Simulation summary

Interstitial Li (Liᵢ) diffusion in monoclinic ZrO₂ (q = +1) was studied in RPA+ on HSE06's orbitals (remark: this method missed its lab check), where its migration energy within the (1 0 0) plane equals 1.18 eV.
Within r2SCAN+rVV10, a self-trapped electron in MoTe2 (P-6m2) (remark: no self-trapped carrier was found) is found to have a self-trapping energy of 0.00 eV.
P on In's site next to a vacancy of In in zinc-blende InP (F-43m) was studied in HSE06 (remark: P_In–v_In can rearrange into a lower defect; shallow levels aren't counted), where its min. stable charge state equals -1 e.
The (001) surface plane of vanadium telluride (V₃Te₄) (#12) (terminated by Te over VTe) was studied in r2SCAN, where its work function equals 4.91 eV.